DFT results

compound, symmetry, case, functional, remark, result
ordered Ba0.375Sr0.625S, #38, -, DFT (LDA), -, electron effective mass 0.54 m_e
MnZnGa4O8 (manganese zinc gallium oxide), #216, -, PBEsol+DMFT, -, largest local d moment surviving at long times in the paramagnet 4.836 μ_B; instantaneous d-shell moment (maximum over sites) 4.852 μ_B
GaAlSb2, I-42d, "(110) surface, 13.0 Å film", DFT (r2SCAN), -, E_vac − E_VBM 4.89 eV
Sn5Ge7 (tin germanide), #3, "P atom occupying a Ge lattice site (site 4 of 4), 1 of 14 replaced", hybrid DFT (HSE06), -, density of states within about 0.4 eV of the Fermi energy 0.146 states/eV per atom
Mo3Re2S10, Cm, -, rev-vdW-DF2, "doubtful: the average over energy may be far from the value at the Fermi level itself, and can even change the other way", density of states within about 0.4 eV of the Fermi energy 0.376 states/eV per atom
Ni3GeSe4, I-42m, "neutral Se-on-Ge antisite, 32-atom cell, from the pure elements", mBEEF, doubtful: it includes the strain energy of another functional's geometry, E_f 1.43 eV
VMo3 intermetallic, #71, "(010) face, 6.5 Å thick", N12, doubtful: it includes the strain energy of another functional's geometry, γ_surf 3.23 J/m²
Ga2Ti2O7 (gallium titanium oxide), #14, -, HSEsol, -, calculated E_g^dir 5.188 eV; directionally averaged hole effective mass (harmonic mean) 1.632 m_e
Ir4CuAl5 intermetallic, #123, -, r²SCAN+SOC, doubtful: it includes the strain energy of another functional's geometry, formation energy per atom -0.86 eV/atom
ScRhGa5, P4/mmm, "neutral Ga vacancy (12-fold site), 28-atom cell, from the pure elements", DFT (LDA), doubtful: it includes the strain energy of another functional's geometry, E_f 1.37 eV
ordered PtS1.5Se0.5, #10, "2D sheet, 1-layer-thick film", optB88-vdW, -, conduction band minimum below the vacuum level 4.61 eV
In2AlPBi2, #119, -, hybrid DFT (HSE06), -, calculated band-gap energy 0.00 eV
TiFe3C (titanium iron carbide), #221, -, hybrid DFT (HSE06), -, density of states within about 0.4 eV of the Fermi energy 0.223 states/eV per atom
Rh8Al intermetallic, #139, "(110) face, 17.0 Å thick", DFT (r2SCAN), -, average nearest-neighbor distance ⟨d_NN⟩ 2.643 Å; slab thickness d between the centres of the outermost atoms 15.03 Å; shortest nearest-neighbor distance 2.598 Å
Ta2Se3 (tantalum selenide), #11, "(110) face, 8.9 Å thick", r²SCAN+SOC, -, E_vac − E_VBM 3.71 eV
IrCo2NiGa4, R-3m, "(10-10) surface, 5.9 Å film", r²SCAN+rVV10, -, density of states within about 0.2 eV of the Fermi energy 0.443 states/eV per atom; spin polarization near the Fermi level 1.99 %; largest atomic spin magnetic moment 1.829 μ_B
ordered Cd0.6Hg0.4S0.8Te0.2, #44, "neutral Te on the Hg site (next to 4 S), 30-atom supercell, elemental reference states", DFT (r2SCAN), -, E_f 2.24 eV
CsLaTe2, R-3m, "(11-20) surface, 14.1 Å film", hybrid DFT (HSE06), -, calculated E_g^dir 2.196 eV
Li2Nb2Se3S, P3m1, -, HISS, -, calculated E_g^dir 1.386 eV; directionally averaged hole effective mass (harmonic mean) 0.570 m_e
Mn2Ga5 intermetallic, #127, "(100) face, 13.0 Å thick", BEEF-vdW, -, calculated band-gap energy 0.00 eV
ordered Mg0.25Hg0.75Te, #160, "(11-20) face, 9.2 Å thick", PBEsol+D3(BJ), -, conduction band minimum below the vacuum level 3.88 eV
MoNiCu2 intermetallic, #99, "(110) face, 5.5 Å thick", r²SCAN+rVV10, doubtful, density of states within about 0.2 eV of the Fermi energy 0.943 states/eV per atom
NbPt12Zn3 intermetallic, #123, "neutral interstitial N atom, cell size N_atoms = 32", DFT (r2SCAN), -, density of states within about 0.4 eV of the Fermi energy 0.614 states/eV per atom
CaTaAs2 (calcium tantalum arsenide), #166, "P atom occupying an As lattice site, 1 of 14 replaced", SevenNet-l3i5 (machine-learned potential), -, substitution energy E_sub -0.65 eV